Compound & Case & Method & Remark & Segregation energy from a substitutional site in bulk Ru (negative if bound) [eV] \\
\hline
Ni in hcp Ru at the symmetric tilt grain boundary with boundary plane (10-12) and rotation axis [1-210] & substituting for Ru 3.4 Å from the boundary plane, one solute atom per 0.69 nm² & r2SCAN & this method missed its lab check & -0.09 \\